Calculated properties

When a surface Ru atom (bonded to 6 Al and 4 Ru, and to F of the adsorbate; level with the adsorbate-free surface's top heavy atom; one of 2 alike) beside reacted SiF4 (split into F3Si (on Ru) and F (on Al and Ru)) on bare, unpassivated (110) RuAl (θ = 1.00 nm⁻²) is calculated with RPBE ΔSCF on r2SCAN+rVV10 geometries (remark: its lab check passed, but had no case like this; other products may be lower), the core-level Ru 3d5/2 binding-energy shift (relative to the substrate's own line) is -0.14 eV. We ran PBEsol ΔSCF on r2SCAN+rVV10 geometries on a Ru atom (bonded to 4 O) of intact adsorbed RuO4 on Ru(0001), with a quarter layer of O in hcp hollows (2×2) (coverage 0.99 per nm²) (remark: not checked against measurements; partly dissociated, with a bond stretched by over 18%; at best metastable, as a reacted form is lower; less sure for a transition metal in a compound) and found that its core-level Ru 3d5/2 binding-energy shift (relative to Ru bonded to 4 O in gaseous RuO4, after adding the adsorbate-free surface's work function) is -8.40 eV.